First-principles data

compound & symmetry & system & functional & remark & defect formation energy at mid-gap [eV] \\
\hline
anti-Ruddlesden–Popper Bi$_2$Ca$_4$O & - & Ca interstitial ($\mathrm{Ca_{i}}$), at the allowed chemical potentials that minimize its formation energy & r2SCAN+rVV10 with HSE06 band edges & further charges may be stable & 1.32 \\
wurtzite aluminum antimonide & - & Mn-on-Al substitution (MnAl), at the allowed chemical potentials that minimize its formation energy & r2SCAN+rVV10 with HSE06 band edges & further charges may be stable & 0.52 \\
Hf$_2$Ba$_3$O$_7$ & I4/mmm & H interstitial defect ($\mathrm{H_{i}}$), at the allowed chemical potentials that minimize its formation energy & r2SCAN with HSE06 band edges & - & 0.84 \\
gurimite (barium orthovanadate) & - & Si-on-vanadium substitution ($\mathrm{Si_{V}}$), at the allowed chemical potentials that minimize its formation energy & r2SCAN with HSE06 band edges & - & 0.29 \\
Ti$_2$Ba$_3$O$_7$ & Fmm2 & Cl-on-O substitution (ClO), 8c site at fractional coordinates (0, 0.19, 0.51), growth optimized for forming this defect & r2SCAN with HSE06 band edges & further charges may be stable & -0.42 \\
orthopyroxene magnesium metagermanate & - & Al-on-Ge substitution (AlGe), 8c site at fractional coordinates (0.19, 0.03, 0.84), growth optimized for forming this defect & r2SCAN with HSE06 band edges & - & 1.13 \\
X2-lutetium orthosilicate & - & Cl-on-O substitution (ClO), at (0.02, 0.1, 0.9), Wyckoff 8f, defect E$_{form}$ minimized over allowed chemical potentials & r2SCAN with HSE06 band edges & - & 0.45 \\
MgB12C2 & Imma & interstitial H, in the growth that favours it most & r2SCAN with HSE06 band edges & - & 2.00 \\
Cd$_3$MgO$_4$ & P$\bar{4}$3m & Cd interstitial ($\mathrm{Cd_{i}}$), at the allowed chemical potentials that minimize its formation energy & r2SCAN with HSE06 band edges & further charges may be stable & -0.73 \\
Sr2BiV3O11 & P-1 & Sn on Bi's site, in the growth that favours it most & r2SCAN with HSE06 band edges & further charges may be stable & -0.14 \\
o-hafnium dioxide & Pca2$_1$ & Co interstitial defect ($\mathrm{Co_{i}}$), at the allowed chemical potentials that minimize its formation energy & r2SCAN with HSE06 band edges & - & 3.21 \\
ZnSb2O4 & P42/mbc & Al on Zn's site, in the growth that favours it most & r2SCAN with HSE06 band edges & further charges may be stable & 0.00 \\
inverse spinel zinc orthostannate & Imma & Sb-on-Sn substitution (SbSn), at the allowed chemical potentials that minimize its formation energy & r2SCAN with HSE06 band edges & - & -0.86 \\
calcium metagermanate perovskite & Pnma & Al-on-Ge substitution (AlGe), at the allowed chemical potentials that minimize its formation energy & r2SCAN with HSE06 band edges & - & 0.79 \\
NbSr$_2$N$_3$ & C2/c & S-on-N substitution (SN), at (0.17, 0.34, 0.37), Wyckoff 8f, defect E$_{form}$ minimized over allowed chemical potentials & r2SCAN with HSE06 band edges & - & 1.31 \\
BaMg(CO3)2 & R-3c & Ba on Mg's site, in the growth that favours it most & r2SCAN with HSE06 band edges & further charges may be stable & 2.10 \\
Zr$_3$Lu$_4$O$_{12}$ & P1 & Cl-on-O substitution (ClO), Wyckoff position 1a at (0.47, 0.63, 0.18), chemical potentials most favourable to the defect & r2SCAN with HSE06 band edges & - & 0.89 \\
V$_3$AlO$_9$ & C2/c & vanadium on the Al site, at the allowed chemical potentials that minimize its formation energy & r2SCAN with HSE06 band edges & further charges may be stable & -0.52 \\
SrSnV2O8 & C2/c & V on Sn's site, in the growth that favours it most & r2SCAN with HSE06 band edges & - & 0.26 \\
SbO$_2$F & Cc & vanadium-on-Sb substitution, equilibrated with the crystal's decomposition phases & r2SCAN with HSE06 band edges & - & 0.25 \\
SnTi$_2$O$_6$ & P$\bar{3}$1m & Nb-on-Ti substitution (NbTi), at the allowed chemical potentials that minimize its formation energy & r2SCAN with HSE06 band edges & further charges may be stable & -1.06 \\
K2CdO2 & Pbcn & F on O's site, in the growth that favours it most & r2SCAN with HSE06 band edges & further charges may be stable & 0.34 \\
Y4Hf3O12 & P-1 & Y on Hf's site, site 2i at 0.11 0.14 0.91, in the growth that favours it most & r2SCAN with HSE06 band edges & - & -0.88 \\
maricite-type VMgAgO$_4$ & - & Ag on the Mg site ($\mathrm{Ag_{Mg}}$), equilibrated with the crystal's decomposition phases & r2SCAN with HSE06 band edges & - & -0.12 \\
yttrium carbodiimide & R$\bar{3}$c & Ca-on-Y substitution (CaY), equilibrated with the crystal's decomposition phases & r2SCAN with HSE06 band edges & further charges may be stable & 1.01 \\
AlGa$_3$N$_4$ & Pm & Mg-on-Ga substitution (MgGa), Wyckoff position 1a at (0.5, 0, 0.67), chemical potentials most favourable to the defect & r2SCAN with HSE06 band edges & further charges may be stable & 0.75 \\
AlGaF$_6$ & R$\bar{3}$ & Mg-on-Ga substitution (MgGa), at the allowed chemical potentials that minimize its formation energy & r2SCAN with HSE06 band edges & further charges may be stable & -0.29 \\
MgBa$_4$Si$_2$N$_6$ & Fddd & K-on-Ba substitution (KBa), 16g (0.12, 0.12, 0.47), in the defect's most favourable growth limit & r2SCAN with HSE06 band edges & - & 1.06 \\
6H-barium titanium oxide & - & Gd-on-Ba substitution (GdBa), 4f position, fractional coordinates 1/3, 2/3, 0.1, growth conditions that best promote this defect & r2SCAN with HSE06 band edges & further charges may be stable; The perfect crystal gains by a distortion that a defect or a carrier set off in another calculation, so it is probably unstable at 0 K, and these numbers are for the undistorted form & -1.19 \\
W$_2$BaTeO$_9$ & P2$_1$ & W on the Te site (WTe), at the allowed chemical potentials that minimize its formation energy & r2SCAN with HSE06 band edges & - & 1.66 \\
Ge1 O5 Pb3 & P2₁ & substitutional Pr on the Pb site, 2a (0.01, 0.73, 0.5), allowed μi giving the lowest defect ΔHf & r2SCAN with HSE06 band edges & further charges may be stable & 0.25 \\
Cu2WO4 & P-1 & Gd on Cu's site, site 2i at 0.22 0.7 0.4, in the growth that favours it most & r2SCAN with HSE06 band edges & further charges may be stable & 2.98 \\